Computed values

According to HSE06, HgZn2SeTe2 (Imm2) (+0.5% uniaxial strain along [010]) has a longest distance from Hg to its first shell of neighbours of 2.803 Å and a mean transverse strain of -0.150 %.
According to HSE06, ordered Mg0.5Hg0.5Te (Pmn2_1) has a longest distance from Hg to its first shell of neighbours of 2.850 Å.
According to r2SCAN+D3(BJ), HgGaBr4 (P-1) (at 3 GPa) has a longest distance from Hg to its first shell of neighbours of 2.636 Å and a change in volume of -13.44 %.
According to r2SCAN, Ag2HgSnS2Se2 (Fmm2) has a longest distance from Hg to its first shell of neighbours of 2.674 Å.